ordered Hf0.75Ti0.25SnO3 in #148 was studied in r2SCAN, where its shear modulus equals 21 GPa and its Young's modulus equals 52 GPa. Within Boltzmann equation in PET-MAD, on a structure that the potential relaxed and DFT didn't, Al7Be4NaO15 in #160 (temperature: 300, grain: 20) is found to have a share of the lattice thermal conductivity that is tunnelling between modes at 300 K by the Boltzmann equation in a learned potential of 11.28 %, a share of the heat-carrying phonons' scattering that is by four-phonon collisions at 300 K by the Boltzmann equation in a learned potential of 7.4 %, a free path beyond which half of the heat is carried at 300 K by the Boltzmann equation in a learned potential of 12.2 nm, a lattice thermal conductivity along a at 300 K by the Boltzmann equation in a learned potential of 9.97 W/(m K), a lattice thermal conductivity along b at 300 K by the Boltzmann equation in a learned potential of 9.97 W/(m K) and a lattice thermal conductivity along c at 300 K by the Boltzmann equation in a learned potential of 2.75 W/(m K). Within r²SCAN+rVV10, TaLiN2 in #166 is found to have a formation energy of -1.3 eV/atom. Within Boltzmann equation in the hybrid HSE06, Al3Tl2K2Si3O12Cl in #195 (temperature: 300) is found to have a mean lattice thermal conductivity at 300 K by the Boltzmann equation in HSE06 of 1.44 W/(m K), a lattice thermal conductivity in its worst direction at 300 K by the Boltzmann equation in HSE06 of 1.44 W/(m K), a ratio of the best direction's lattice thermal conductivity to the worst's at 300 K by the Boltzmann equation in HSE06 of 1.00, a mean width of the phonons, as a share of their frequency, in HSE06 at 300 K of 2.8 % and a share of the lattice thermal conductivity that is tunnelling between modes in HSE06 at 300 K of 40 %. Within r²SCAN+U, Nb3FeBa2Rb2O12 in #160 is found to have a density of 6.00 g/cm³ and an energy above competing phases of 34 meV/atom. Al2Ti4CO in #164 was studied in r2SCAN, where its density equals 4.25 g/cm³, its energy above competing phases equals 55 meV/atom, its cohesive energy equals 5.72 eV/atom and its states at Fermi level equals 0.40 per eV per atom. Within r2SCAN, MoVC2 in #194 is found to have a volume of 10 Å³/atom. TlHf2C in #166 was studied in r2SCAN, where its net magnetic moment equals 0.0 μB/atom.